Computed values

formula	case	functional	nearest-neighbour Nb–F distance, charge state +2 [angstrom]	Nb displacement from the ideal lattice site, charge state +2 [angstrom]	nearest-neighbour Nb–F distance, charge state +1 [angstrom]	Nb displacement from the ideal lattice site, charge state +1 [angstrom]	nearest-neighbour Nb–F distance, charge state 0 [angstrom]	Nb displacement from the ideal lattice site, charge state 0 [angstrom]
alpha-AlF₃	niobium incorporated on the aluminum sublattice (Nb_Al)	DD-RSH-CAM	1.86	0.00	1.92	0.00	2.01	0.00